According to optB88-vdW, Rh4YGe2 in P4_2/mnm, No. 136 (remark: doubtful: it includes the strain energy of another functional's geometry) has a formation enthalpy of -0.6 eV per atom.

According to r²SCAN, PdHf2Si2 in C2/m, No. 12 has a formation enthalpy of -0.9 eV per atom.

According to SevenNet-l3i5 (machine-learned potential), Pt6Zn2PbSb3 in Pm has a formation enthalpy of -0.4 eV per atom.

According to r²SCAN, Co4Hf6Si3Ge3 in Amm2, No. 38 has a formation enthalpy of -0.7 eV per atom.

At the MS1 level, CrBO4 in I-4 shows a formation enthalpy of -2.0 eV per atom.

According to HSE06, CdZn3S4 in Pm, No. 6 has a formation enthalpy of -0.9 eV per atom.

According to r2SCAN+D3(BJ)-ATM, CsRu2As2 in I4/mmm has a formation enthalpy of -0.5 eV per atom.

According to GGA-PBEsol, RuSrO3 in Imma, No. 74 has a formation enthalpy of -1.9 eV per atom.

At the MACE-MPA-0 (machine-learned potential) level, ZnCuAl4O8 in F-43m shows a formation enthalpy of -2.6 eV per atom.

At the LDA level, La2Mg2Sb2N in I4/mmm, No. 139 (remark: doubtful: it includes the strain energy of another functional's geometry) shows a formation enthalpy of -1.1 eV per atom.

According to rev-vdW-DF2, Rh2Ti in Cmmm, No. 65 (remark: doubtful: it includes the strain energy of another functional's geometry) has a formation enthalpy of -0.7 eV per atom.

According to r²SCAN, Mo2CaSrO8 in I-4, No. 82 has a formation enthalpy of -2.8 eV per atom.